Simulation summary

wurtzite aluminum nitride, Ag(Al), M_tot = 1 μ_B at q = -1, M_tot = 0 μ_B at q = -2; r2SCAN meta-GGA (remark: such values missed their lab check); emission width at 0 K (electron capture at charge -1) 0.44 eV
bixbyite indium oxide, Mn(In), 6-fold O-coordinated In site, mean distance 2.18 Å, total magnetic moment 3 μB for q = +1 and 4 μB for q = 0, metastable configuration for q = 0; r2SCAN meta-GGA (remark: one charge would lose its carrier to a band; the host also self-traps holes; such values missed their lab check); emission width at 0 K (hole capture at charge 0) 0.48 eV
rutile tin dioxide (space group P4₂/mnm), C(O), M_tot = 0 μ_B at q = 0, M_tot = 1 μ_B at q = -1; HSE06 hybrid DFT (remark: one charge is never the lowest (negative U); a lower electronic state was found; such values missed their lab check); emission width at 0 K (hole capture at charge -1) 0.47 eV
α-Al2O3 (space group R-3c), W on Al's site, net spin 2 μB at charge -1 and 1 μB at charge -2; DD-r²SCAN (remark: one charge is never the lowest (negative U); a lower state was found; such values missed their lab check); emission width at 0 K (hole capture at charge -2) 0.65 eV
zinc-blende InP (space group F-43m), Sb on In's site, net spin 0 μB at charge +2 and 1 μB at charge +1; HSE06 hybrid DFT (remark: such values missed their lab check); emission width at 0 K (hole capture at charge +1) 0.19 eV
diamond cubic silicon, Siᵢ–Pt(Si) center, M_tot = 1 μ_B at q = +1, M_tot = 0 μ_B at q = 0; HISS (remark: it has rearranged away from the named sites; such values missed their lab check); emission width at 0 K (electron capture at charge +1) 0.13 eV
β-gallium oxide, Pd(Ga), at the Ga site with 6 O neighbors (average distance 2.00 Å), spin moment 1 μB in the 0 charge state and 2 μB in the -1 charge state; r2SCAN meta-GGA (remark: the host also self-traps holes; such values missed their lab check); emission width at 0 K (hole capture at charge -1) 0.52 eV
4H-silicon carbide (space group P6₃mc), V(C)–Ge(Si) center, hk configuration, Si(h) and C(k) sites, total magnetic moment 1 μ_B for q = -1 and 0 μ_B for q = -2; HSE06 hybrid DFT (remark: such values missed their lab check); emission width at 0 K (hole capture at charge -2) 0.34 eV
diamond (carbon), Na(C), M_tot = 2 μ_B at q = -1, M_tot = 1 μ_B at q = -2; DD-r²SCAN (remark: the spin is unsure; such values missed their lab check); emission width at 0 K (electron capture at charge -1) 0.16 eV; emission width at 0 K (hole capture at charge -2) 0.15 eV
wurtzite gallium nitride (space group P6₃mc), Zn(Ga)–Li(Ga) center, M_tot = 1 μ_B at q = -2, M_tot = 0 μ_B at q = -3; r2SCAN meta-GGA (remark: the pair isn't bound at some charges; such values missed their lab check); emission width at 0 K (hole capture at charge -3) 0.33 eV
InGaZnO₄ (IGZO) (space group P2/m), W(In)–Sn(In) center, ordered cation sublattice, on the In site of 6 O neighbours (2.19 Å mean bond length) and the In site of 6 O neighbours (2.19 Å mean bond length), net spin 1 μB at +3, 2 μB at +2, in a metastable state at +3; DD-r²SCAN (remark: the pair isn't bound at some charges; such values missed their lab check); emission width at 0 K (hole capture at charge +2) 0.48 eV
baddeleyite (zirconia), Cᵢ, M_tot = 0 μ_B at q = +2, M_tot = 1 μ_B at q = +1; DD-r²SCAN (remark: one charge is never the lowest (negative U); the host also self-traps holes; such values missed their lab check); emission width at 0 K (hole capture at charge +1) 0.73 eV
rutile titanium dioxide, Hg(Ti), M_tot = 1 μ_B at q = -1, M_tot = 0 μ_B at q = -2; HISS (remark: one charge is never the lowest (negative U); depends on the cell's size; such values missed their lab check); emission width at 0 K (electron capture at charge -1) 0.59 eV
rock salt magnesium oxide, V(Mg), M_tot = 2 μ_B at q = 0, M_tot = 1 μ_B at q = -1; DD-r²SCAN (remark: such values missed their lab check); emission width at 0 K (electron capture at charge 0) 0.78 eV
monoclinic hafnium oxide, V(O)–Sc(Hf) center, 3-fold Hf-coordinated O site, mean distance 2.08 Å, total magnetic moment 0 μB for q = +1 and 1 μB for q = 0, metastable configuration for q = 0; HISS (remark: the host also self-traps holes; such values missed their lab check); emission width at 0 K (hole capture at charge 0) 0.55 eV
HfZrO4 (space group Pc), C on O's site, on the O site with 1 Hf + 2 Zr neighbours at a mean 2.11 Å, net spin 1 μB at charge +1 and 0 μB at charge 0, in a metastable form at charge +1; HSE06 hybrid DFT (remark: one charge is never the lowest (negative U); the host also self-traps holes; such values missed their lab check); emission width at 0 K (hole capture at charge 0) 0.52 eV